Computed values

DFT-HSE06 gives Ga_As near the interface of Al₂O₃-capped, cation-terminated In₀.₅Ga₀.₅As(001) (In₀.₅Ga₀.₅As side of interface 2 between the lower cation-terminated In₀.₅Ga₀.₅As(001) surface and Al₂O₃, depth 0.7 Å, site bonded to 2 Ga and 2 In) (remark: one site in one model; a metastable level; includes a wider rearrangement of the stack; the defect moves or rebonds away from this site; not converged with the cell's size; this method missed its lab check) a thermodynamic charge transition level ε(+1/0) referenced to the In₀.₅Ga₀.₅As valence band maximum of 0.40 eV, a distance below the In₀.₅Ga₀.₅As CBM of the Fermi level at which charge states +1 and 0 have equal formation energy of 0.12 eV, a (+1/0) charge transition level above the a-Al₂O₃ VBM of 2.33 eV and a (+1/0) charge transition level below the CBM of amorphous Al₂O₃ of 3.11 eV.